Calculated properties

Q: What does r2SCAN+rVV10 give for an α-In2Se3-type monolayer of In2S2Se (S-In-S-In-Se from the bottom) (the polar form is the one with its fourfold metal below, uniform polarization reversal at fixed lattice) (remark: not checked against measurements)?
A: The switching barrier (from the polar form) is 36.99 meV per 5-atom cell and the switching barrier (back from the reversed form) is 38.00 meV per 5-atom cell.

Q: What does DFT-r2SCAN give for a Zn atom (bonded to 4 O; 3.37 Å from the defect) at interstitial H (charge -1; as a hydroxyl; nearest metals Ga at 2.4 Å, Ga at 2.5 Å, In at 2.6 Å, In at 2.9 Å and Ga at 3.3 Å) in a-InGaZnO (In:Ga:Zn = 3:2:1) (remark: such values missed their lab check; a learned potential made the glass; metals trap two of the electrons, and in HSE06 such forms are almost never as stable as charge +1)?
A: The quadrupole coupling C_Q of ⁶⁷Zn is 29.1 MHz and the field-gradient asymmetry η is 0.61.

Q: What does HISS give for substitutional sodium on the indium site in InP (indium phosphide) (M_tot = 1 μ_B at q = -1, M_tot = 0 μ_B at q = -2) (remark: such barriers missed their lab check, and real ones can be far lower)?
A: The classical capture barrier from the configuration-coordinate curves (electron capture at charge -1) is 0.42 eV.

Q: What does rev-vdW-DF2 give for the elementary step Al(N(CH3)2)3* → Al(N(CH3)2)2* + N(CH3)2* on a CH2CHCH2-precovered (3.0 nm⁻²) Al/Ni-terminated NiAl(110) slab (supercell area of 1.64 nm²) (remark: this method missed its lab check on clean surfaces' barriers; the layer rearranges into a higher form than its reference, and a lower one may exist)?
A: The activation barrier from the adsorbed reactant is 0.94 eV, the energy of the transition state relative to the gas-phase reactant is -0.84 eV and the energy of the transition state less that on the clean surface, both relative to the gas is 1.04 eV.

Q: What does ωB97M-V/SMD//B3LYP-D4 give for the first intermediate in the aqueous cleavage of the Si-N bond of Si(CH2SiH3)(OH)2-NHSiH3 (a cluster model of SiCN) by HO2⁻ (keeping its O-O bond) (3 further explicit waters, etchant at 1 mol/L, associative path; at this point: adduct)?
A: The Si-N Wiberg bond order (bond to the leaving group) is 0.74, the intrinsic atomic orbital charge on the central Si is 1.71 e and the intrinsic atomic orbital charge on the leaving N is -1.17 e.

Task: estimate the PBEsol on rescaled r2SCAN geometries result for an unsupported (01-11) film with a thickness of 0.7 nm, made of trigonal Ta2N (tantalum nitride) (P-3m1) (9 atomic planes, Ta termination top and bottom, bulk-truncated d12(Ta–N) = 0.18 Å, 300 K, I ∥ [2-1-10]) (remark: not checked against measurements).
Answer: ballistic conductance per width 4.36 G₀/nm, ballistic conductance per cross-sectional area 0.483 ×10¹⁵ S/m², ratio to the bulk's ballistic conductance per area 0.698 and ratio to the bulk's conductivity (at the same constant relaxation time) 0.512

Q: What does RPBE give for an O vacancy near the interface of SiO2 on the polar faces of 4H-SiC (2.6 Å into the amorphous SiO2 from interface 2, the C face, (000-1), of 4H-SiC against SiO2, total charge 0, reaction: Si-Si + H2 → Si-H + H-Si) (remark: one path at one site in one model; not checked against measurements)?
A: The forward barrier is 2.17 eV, the reverse barrier is 2.90 eV and the reaction energy (final less initial state) is -0.73 eV.

Q: What does r2SCAN with a full core hole give for an O atom (neighbours Zn at 1.88 Å (which has 4 O), Zn at 1.93 Å (4 O), Zn at 2.11 Å (4 O), In at 2.13 Å (3 O); 2.5 Å from the defect) at an O vacancy (charge 0; the missing O was bonded to 2 In and 2 Zn; nearest metals In at 1.9 Å, In at 1.9 Å, Zn at 2.2 Å, Zn at 2.3 Å and Ga at 3.4 Å) in amorphous InGaZnO4 (cooled at 3 K/ps) (1 eV broadening, energy scale calibrated to ZnO's measured peak) (remark: not checked against measurements; a learned potential made the glass)?
A: The peak cross-section of the O K-edge absorption (1st of 4 peaks) is 1.05 Mb, the peak cross-section of the O K-edge absorption (2nd of 4 peaks) is 0.86 Mb, the peak cross-section of the O K-edge absorption (3rd of 4 peaks) is 0.75 Mb and the peak cross-section of the O K-edge absorption (4th of 4 peaks) is 0.50 Mb.